- MgFeAlO4 [Imma], neutral Fe-on-Mg antisite, 28-atom cell, from the pure elements: hybrid DFT (HSE06) (remark: doubtful: it includes the strain energy of another functional's geometry) formation energy 2.84 eV